DFT results

Within DFT (r2SCAN), Cu3AsSe4 (#31) is found to have a band centre from the Fermi level (filled shells, Se 4p) of -3.98 eV.
Sn3As4 (#12) was studied in r2SCAN+rVV10, where its band centre from the Fermi level (filled shells, As 4p) equals -3.31 eV.
Within r2SCAN+rVV10, Pu4C2Br5 (#12) is found to have a band centre from the Fermi level (filled shells, Br 4p) of -4.82 eV.
RbTl2MnI6 (P1) was studied in r2SCAN+U+rVV10, where its band centre from the Fermi level (filled shells, Mn 3d) equals -4.21 eV, its electrons per atom (filled shells, I 5p) equals 5.4 and its band centre from the Fermi level (filled shells, I 5p) equals -1.92 eV.
Within r2SCAN+rVV10, CrSb2Se4 (#12) is found to have a band centre from the Fermi level (filled shells, Se 4p) of -3.93 eV.
Sn4Ag3Te8 (#12) was studied in r2SCAN+rVV10, where its band centre from the Fermi level (filled shells, Te 5s) equals -11.27 eV, its electrons per atom (filled shells, Te 5p) equals 4.4 and its band centre from the Fermi level (filled shells, Te 5p) equals -2.77 eV.
Cs3In2I7 (I4/mmm) was studied in r2SCAN+rVV10, where its band centre from the Fermi level (filled shells, I 5p) equals -2.81 eV.
Within DFT (r2SCAN), Y8GeSe3S3 (#166) is found to have a band centre from the Fermi level (filled shells, Se 4p) of -4.84 eV, an electrons per atom (filled shells, S 3p) of 4.6 and a band centre from the Fermi level (filled shells, S 3p) of -5.45 eV.
Within DFT (r2SCAN), MnMoLa2Si2C (#8) is found to have a band centre from the Fermi level (filled shells, Mn 3d) of -2.69 eV, an electrons per atom (filled shells, Si 3p) of 3.0, a band centre from the Fermi level (filled shells, Si 3p) of -2.51 eV, an electrons per atom (filled shells, C 2p) of 3.2 and a band centre from the Fermi level (filled shells, C 2p) of -3.09 eV.
Within DFT (r2SCAN), Cu2NpLiP2 (#164) is found to have a band centre from the Fermi level (filled shells, P 3p) of -4.14 eV.
Within r2SCAN+rVV10, ordered Y2BiSb0.5As0.5 (#10) is found to have a band centre from the Fermi level (filled shells, As 4p) of -2.63 eV.
Within DFT (r2SCAN), InAs3 (#166) is found to have a band centre from the Fermi level (filled shells, As 4p) of -3.03 eV.
Bi4SnIn3 (#12) was studied in r2SCAN+rVV10, where its band centre from the Fermi level (filled shells, Sn 5p) equals -2.95 eV, its electrons per atom (filled shells, Bi 6s) equals 1.8, its band centre from the Fermi level (filled shells, Bi 6s) equals -10.73 eV, its electrons per atom (filled shells, Bi 6p) equals 3.0 and its band centre from the Fermi level (filled shells, Bi 6p) equals -2.72 eV.
Na4Np3VS8 (R-3m) was studied in DFT (r2SCAN), where its band centre from the Fermi level (filled shells, S 3p) equals -3.18 eV.
Yb2PI (R-3m) was studied in r2SCAN+rVV10, where its band centre from the Fermi level (filled shells, I 5p) equals -5.57 eV.
Within DFT (r2SCAN), Ga2CuSe4 (#121) is found to have a band centre from the Fermi level (filled shells, Se 4p) of -2.76 eV.
SnTi4Te8 (#166) was studied in r2SCAN+rVV10, where its band centre from the Fermi level (filled shells, Te 5s) equals -11.49 eV, its electrons per atom (filled shells, Te 5p) equals 4.4 and its band centre from the Fermi level (filled shells, Te 5p) equals -3.03 eV.
Within DFT (r2SCAN), FeScBC (#129) is found to have a band centre from the Fermi level (filled shells, C 2p) of -3.17 eV.
Within r2SCAN+rVV10, PdGe3Te4 (#44) is found to have a band centre from the Fermi level (filled shells, Te 5s) of -11.66 eV, an electrons per atom (filled shells, Te 5p) of 4.1 and a band centre from the Fermi level (filled shells, Te 5p) of -3.42 eV.
Within r2SCAN+rVV10, GdTe3 (#63) is found to have a band centre from the Fermi level (filled shells, Te 5p) of -2.74 eV.
La6As3TeS2 (#12) was studied in r2SCAN+rVV10, where its band centre from the Fermi level (filled shells, S 3p) equals -4.40 eV.
Within r2SCAN+rVV10, Tl3UPu3Te8 (R-3m) is found to have a band centre from the Fermi level (filled shells, Te 5p) of -2.25 eV.
Bi2Eu (#141) was studied in r2SCAN+rVV10, where its band centre from the Fermi level (filled shells, Bi 6p) equals -2.57 eV.
La8P3Te3S (#166) was studied in r2SCAN+rVV10, where its band centre from the Fermi level (filled shells, Te 5s) equals -11.82 eV, its electrons per atom (filled shells, Te 5p) equals 4.4, its band centre from the Fermi level (filled shells, Te 5p) equals -3.53 eV, its electrons per atom (filled shells, S 3p) equals 4.5 and its band centre from the Fermi level (filled shells, S 3p) equals -4.47 eV.
Within r2SCAN+rVV10, Mo3InTe3 (#176) is found to have a band centre from the Fermi level (filled shells, Te 5s) of -12.01 eV, an electrons per atom (filled shells, Te 5p) of 4.3 and a band centre from the Fermi level (filled shells, Te 5p) of -3.55 eV.
Within r2SCAN+U+rVV10, MnTl4I7 (#11) is found to have a band centre from the Fermi level (filled shells, I 5p) of -1.95 eV.
BiLa4Sb2As (#10) was studied in r2SCAN+rVV10, where its band centre from the Fermi level (filled shells, Bi 6p) equals -1.59 eV, its electrons per atom (filled shells, Sb 5s) equals 1.5, its band centre from the Fermi level (filled shells, Sb 5s) equals -8.44 eV, its electrons per atom (filled shells, Sb 5p) equals 3.8, its band centre from the Fermi level (filled shells, Sb 5p) equals -1.62 eV and its electrons per atom (filled shells, As 4s) equals 1.6.
Bi4AgTe7 (#164) was studied in r2SCAN+rVV10, where its band centre from the Fermi level (filled shells, Te 5s) equals -10.74 eV, its electrons per atom (filled shells, Te 5p) equals 4.4 and its band centre from the Fermi level (filled shells, Te 5p) equals -2.29 eV.
Within r2SCAN+rVV10, AuAc4I5 (#12) is found to have a band centre from the Fermi level (filled shells, I 5p) of -4.65 eV.
Y5Te5S2 (#12) was studied in r2SCAN+rVV10, where its band centre from the Fermi level (filled shells, S 3p) equals -4.54 eV.
Within r2SCAN+rVV10, PtSbSe4 (#12) is found to have a band centre from the Fermi level (filled shells, Se 4p) of -3.64 eV.
BiY6As3S2 (#12) was studied in DFT (r2SCAN), where its band centre from the Fermi level (filled shells, As 4s) equals -11.32 eV, its electrons per atom (filled shells, As 4p) equals 4.0, its band centre from the Fermi level (filled shells, As 4p) equals -3.25 eV, its electrons per atom (filled shells, S 3p) equals 4.8 and its band centre from the Fermi level (filled shells, S 3p) equals -5.02 eV.